Computed values

Q: What does r2SCAN+rVV10 give for the ligand transfer F* + Al(C2H5)3 → C2H5* + AlF(C2H5)2, which hands C2H5 to a top Hf atom (originally bonded to 6 F) on amorphous HfF4 model (simulation cell with a 1.39 nm² cross-section parallel to the surface) (remark: one site of one small amorphous model)?
A: The new C–Hf bond length in the product is 2.17 Å.

Q: What does r2SCAN give for vacancy-mediated migration of hafnium in AlSc (space group Pm-3m, cubic) (Sc-site substitutional–vacancy pair, vacancy also on the Sc site) (remark: not checked against measurements)?
A: The E_b(solute–vacancy), with E_b > 0 for attraction is 0.06 eV.